Simulation summary

formula	space group	system	theory	remark	result	expt.
CdHgS2	P3m1	+0.75% biaxial strain in the (0001) plane	DFT (PBEsol)	-	lattice parameter a 4.181 Å; cell parameter along the c axis 6.703 Å; crystal density 6.171 g/cm^3; mean NN distance 2.541 Å; shortest bond length from Hg to its first coordination sphere 2.550 Å; maximum distance from Hg to its first-shell neighbors 2.560 Å	-
Ge$_3$Si$_5$	Cm, no. 8	-	DFT (PBE)	-	calculated band gap 0.27 eV	-
Hf$_2$TiNbN$_4$	Imma, no. 74	Imma configuration, 62% heteroatomic pairs	r2SCAN meta-GGA	-	formation energy per atom -1.77 eV atom⁻¹	-
rock-salt ScN	Fm-3m	+3% uniaxial strain along [001], other dimensions held	HSE06 hybrid DFT	doubtful: the step to a band edge, which was taken from another method's bands, may not hold here	calculated min. direct gap 2.028 eV	unstrained ScN (rock-salt, Fm-3m): smallest direct gap 2.1 eV
HfWSi$_4$	C2/m, no. 12	-	DFT (PBEsol)	-	calculated band gap 0.00 eV	-
α-GeTe	R3m, no. 160	uniaxial strain ∥ [11$\bar{2}$0]: +1.5%	DFT-LDA	-	elastic strain energy 1.450 meV per atom; tension-positive uniaxial stress 1.200 GPa	-
ZrCr$_3$N$_4$	Cmmm, no. 65	-	PET-OMat-S (machine-learned potential)	-	G$_{Hill}$ 132.5 GPa; isotropic Young's modulus in the Voigt–Reuss–Hill (VRH) scheme 328.3 GPa; VRH Poisson's ratio 0.239; polycrystalline longitudinal elastic wave velocity v$_l$ 7.760 km/s; shear sound speed (polycrystalline) 4.544 km/s; Debye temperature Θ$_D$ from the average sound velocity 700.7 K	-
La$_2$YAlO$_6$	C2/m, no. 12	-	SevenNet-0 (machine-learned potential)	-	formation energy per atom -3.35 eV atom⁻¹	-
Pt3Ni4Ge3Si	P3m1	+0.8% biaxial strain in the (0001) plane	DFT (PBEsol)	-	DOS within ~0.4 eV of E$_F$ 0.453 states/eV per atom; elastic strain energy 0.960 meV per atom; direction-averaged in-plane stress σ$_{ip}$ (positive for tension) 1.346 GPa	-
Sn$_7$Si$_5$	P3m1, no. 156	-3% equibiaxial strain in (0001)	DFT (PBEsol)	-	DOS within ~0.4 eV of E$_F$ 0.179 states/eV per atom; direction-averaged in-plane stress σ$_{ip}$ (positive for tension) -3.212 GPa	-
Ag$_3$In$_2$Sn	P4/mmm, no. 123	uniaxial strain ∥ [100]: +2.25%	DFT-LDA	-	volume per atom 19.7 A^3/atom	-
ZrW$_4$Ti$_3$Si$_8$	Pm, no. 6	uniaxial strain ∥ [100]: -1.5%	r2SCAN meta-GGA	doubtful: the run may have ended in a false, metastable or unconverged electronic or spin state	DOS within ~0.4 eV of E$_F$ 0.541 states/eV per atom; largest on-site spin moment 0.000 μ_B	-
chalcopyrite CuInSe2	I-42d	+0.75% biaxial strain in the (001) plane	PET-OMat-S+D3(BJ) (machine-learned potential)	-	softest optical mode frequency at q = 0 (negative if unstable) 48.07 cm⁻¹	-
BiGaO3	R-3c	-	DFT (PBE)	-	volume per atom 12.1 A^3/atom	-
Al$_3$P$_2$As	P3m1, no. 156	-	DFT (PBEsol)	-	shear sound speed (polycrystalline) 3.932 km/s; Debye temperature Θ$_D$ from the average sound velocity 468.1 K	-
Si$_2$CGe	P$\bar{4}$m2, no. 115	+2% biaxial strain parallel to (001), zero out-of-plane strain	DFT (PBE)	-	DOS within ~0.2 eV of E$_F$ 0.157 states/eV per atom; elastic strain energy 8.158 meV per atom; direction-averaged in-plane stress σ$_{ip}$ (positive for tension) 4.183 GPa	-